PBEsol run on Pt2Te (space group P6_3/mmc), +3% uniaxial deformation along [1-100] (remark: without LO-TO splitting) finished: highest Γ-point phonon frequency = 167 1/cm